Formula; Space group; Functional; Remark; Formation energy [eV/atom]
Zr3Pt4Sb4; I-42m; LDA; doubtful: it includes the strain energy of another functional's geometry; -0.89
LiK2AgO2; I4/mmm; HSE06; -; -1.06